Computed values

crystal & space group & system & experiment & functional & remark & result \\
\hline
6H-ZnS & P63mc & -3% biaxial strain in the (0001) plane & unstrained ZnS (phase not stated): hole mass = 0.59 m_e & DFT-PBE & - & hole conductivity effective mass (directional harmonic mean) 0.429 m₀; strain-induced change in total energy 18.55 meV/atom; average of the two in-plane principal stresses (tension taken as positive) -4.805 GPa \\
CdMgSSe & P3m1 & under uniaxial strain of +1% in the [1$\bar{1}$00] direction & - & DFT (LDA) & - & hole conductivity effective mass (directional harmonic mean) 0.380 m₀; strain-induced change in total energy 0.350 meV/atom; stress along the uniaxial loading direction (positive for tension) 0.460 GPa \\
zinc-blende SiGe & F-43m & - & - & DFT-PBE & - & hole conductivity effective mass (directional harmonic mean) 0.132 m₀ \\
Ga5BiAl2O12 & R3 & - & - & vdW-DF & - & hole conductivity effective mass (directional harmonic mean) 2.658 m₀ \\
Ge$_5$Si$_9$ & R3m & under uniaxial strain of +1.5% in the [0001] direction & - & DFT-PBEsol & - & hole conductivity effective mass (directional harmonic mean) 0.143 m₀ \\
LiBeAs & P4/nmm & +2% uniaxial strain along [100] & - & WC & - & hole conductivity effective mass (directional harmonic mean) 0.285 m₀; strain-induced change in total energy 2.553 meV/atom; stress along the uniaxial loading direction (positive for tension) 2.649 GPa \\
ordered Ge$_{0.5}$Si$_{0.5}$O$_2$ & Cc & -1.6% (001) biaxial strain & - & DFT-PBE & doubtful & hole conductivity effective mass (directional harmonic mean) 3.559 m₀ \\
AlB3N4 & P-4m2 & -1.5% biaxial strain in the (110) plane & - & DFT-r2SCAN & - & hole conductivity effective mass (directional harmonic mean) 0.806 m₀; strain-induced change in total energy 7.135 meV/atom; average of the two in-plane principal stresses (tension taken as positive) -10.82 GPa \\